DFT results

| Formula | Case | Functional | Remark | E<sub>B</sub>(Zn 2p) − ⟨E<sub>B</sub>(Zn 2p, defect-free film)⟩ [eV] |
|---|---|---|---|---|
| underdense amorphous InGaZnO<sub>4</sub> of density 5.24 g/cm³ | Zn atom (neighbours O at 1.95, 1.96, 1.99 and 2.01 Å; nearest metal In at 2.89 Å; 2.93 Å from the defect) at interstitial H (charge +1; as a hydroxyl; nearest metals Ga at 2.4 Å, Zn at 2.5 Å, In at 2.9 Å, Zn at 2.9 Å and Zn at 3.0 Å) | LAK ΔSCF on r2SCAN geometries | not checked against measurements; a learned potential made the glass; includes a lasting rearrangement of the glass; without the cell's charged background, about 0.2 eV higher per unit of positive charge | 0.28 |
| a-InGaZnO (In:Ga:Zn = 4:2:3) | Zn atom (neighbours O at 1.93, 1.97, 2.05 and 2.05 Å; nearest metal Ga at 3.16 Å; 2.48 Å from the defect) at interstitial H (charge +1; as a hydroxyl; nearest metals Zn at 2.4 Å, Zn at 2.5 Å, Zn at 2.6 Å, In at 2.8 Å and In at 3.6 Å) | r2SCAN ΔSCF | not checked against measurements; a learned potential made the glass; includes a lasting rearrangement of the glass; without the cell's charged background, about 0.2 eV higher per unit of positive charge | 0.19 |
| a-InGaZnO (In:Ga:Zn = 1:1:2) | Zn atom (neighbours O at 1.94, 1.97 and 2.09 Å; H at 1.67 Å; nearest metal Zn at 2.63 Å; 1.67 Å from the defect) at an O vacancy holding one H (charge +1; as H on metal; the missing O was bonded to 1 In and 2 Zn; nearest metals Zn at 1.8 Å, Zn at 1.9 Å, In at 2.8 Å, Zn at 2.8 Å and Zn at 3.3 Å) | LAK ΔSCF on r2SCAN geometries | not checked against measurements; a learned potential made the glass; without the cell's charged background, about 0.2 eV higher per unit of positive charge | 0.21 |